Simulation summary

Q: What does optB86b-vdW give for CsAcSe2 (P6_3/mmc)?
A: The cell volume per atom is 37.8 Å³ per atom.

Q: What does r2SCAN+rVV10 give for Cd5SnS4Se2 (P-3m1)?
A: The cell volume per atom is 21.5 Å³ per atom.